1. PtTe in R-3m, neutral platinum vacancy, 28-atom host supercell: PBE density of states within about 0.4 eV of the Fermi level 0.458 states/eV per atom
2. Fe2CoNiB4 in Pm, gallium-for-iron substitution (site 2 of 2), 12.5% Ga-doped: PBE density of states within about 0.4 eV of the Fermi level 0.474 states/eV per atom, spin polarisation near the Fermi level -7.07 %, net spin moment of the cell 1.076 μB, largest spin moment on one atom 0.588 μB
3. lanthanum hexaboride in Pm-3m, neutral lanthanum self-interstitial, 28-atom host supercell: PBEsol density of states within about 0.4 eV of the Fermi level 0.228 states/eV per atom
4. TaNb2N3 in P2_1/m, fluorine-for-nitrogen substitution (next to 3 Nb and 3 Ta), 16.7% F-doped: r²SCAN density of states within about 0.4 eV of the Fermi level 0.347 states/eV per atom
5. Ag3Cu3Sn2 in Pm, neutral tin antisite on the silver site (site 1 of 3), 32-atom host supercell: r²SCAN density of states within about 0.4 eV of the Fermi level 0.238 states/eV per atom
6. copper thiochromite in I4_1/amd: LDA density of states within about 0.4 eV of the Fermi level 0.422 states/eV per atom, spin polarisation near the Fermi level 75.25 %, largest spin moment on one atom 2.676 μB
7. TaAl in R-3m, neutral tantalum vacancy, 32-atom host supercell: LAK density of states within about 0.4 eV of the Fermi level 0.577 states/eV per atom
8. Cr3Ge in Pm-3n: r²SCAN+rVV10 density of states within about 0.4 eV of the Fermi level 0.705 states/eV per atom
9. Pt3TeSe5 in P3m1, chlorine-for-selenium substitution (site 4 of 5), 20% Cl-doped: r²SCAN+D3(BJ) density of states within about 0.4 eV of the Fermi level 0.417 states/eV per atom
10. Ru5Rh2 in C2/m, iridium-for-rhodium substitution, on 1 of 10 sublattice sites: PBEsol density of states within about 0.4 eV of the Fermi level 1.037 states/eV per atom
11. ordered Hf0.875Zr0.125C in C2/m: PBE density of states within about 0.4 eV of the Fermi level 0.143 states/eV per atom
12. rutile VO2 in P42/mnm: PBE density of states within about 0.4 eV of the Fermi level 0.521 states/eV per atom, spin polarisation near the Fermi level 79.52 %, largest spin moment on one atom 1.039 μB
13. MoC in P63/mmc: optB86b-vdW density of states within about 0.4 eV of the Fermi level 0.356 states/eV per atom
14. PtTe2 in P-3m1, Br substituting for Te, 1 in 18: PBEsol density of states within about 0.4 eV of the Fermi level 0.394 states/eV per atom
15. Zr3Ta3Al2C4 in P-3m1: LDA density of states within about 0.4 eV of the Fermi level 0.319 states/eV per atom
16. Mo3ReS8 in Pmm2, bromine-for-sulfur substitution (site 1 of 4), 12.5% Br-doped: PBE+D3(BJ) density of states within about 0.4 eV of the Fermi level 0.447 states/eV per atom
17. MoNbS4 in P-6m2, neutral molybdenum vacancy, 24-atom host supercell: GFN1-xTB (tight binding) density of states within about 0.4 eV of the Fermi level 0.789 states/eV per atom
18. TaW3Se8 in Pmm2: GFN1-xTB (tight binding) density of states within about 0.4 eV of the Fermi level 0.288 states/eV per atom
19. Ca2Cu6P5 in I4/mmm: PBEsol+D3(BJ) density of states within about 0.4 eV of the Fermi level 0.208 states/eV per atom
20. Ge7C in P3m1, phosphorus-for-germanium substitution (site 5 of 7), on 1 of 28 sublattice sites: rev-vdW-DF2 density of states within about 0.4 eV of the Fermi level 0.157 states/eV per atom
21. hR6-calcium disilicide: SCAN density of states within about 0.4 eV of the Fermi level 0.146 states/eV per atom
22. ordered HfSe0.75Te1.25 in P3m1, neutral selenium self-interstitial, 36-atom host supercell: PBE+D3(BJ) density of states within about 0.4 eV of the Fermi level 0.240 states/eV per atom
23. Co4NiAl5 in P4/m: PBE density of states within about 0.4 eV of the Fermi level 0.515 states/eV per atom, spin polarisation near the Fermi level 17.01 %, largest spin moment on one atom 0.279 μB
24. Ti4Mo2AlSn in R-3m, neutral tin antisite on the molybdenum site, 32-atom host supercell: PBE density of states within about 0.4 eV of the Fermi level 0.678 states/eV per atom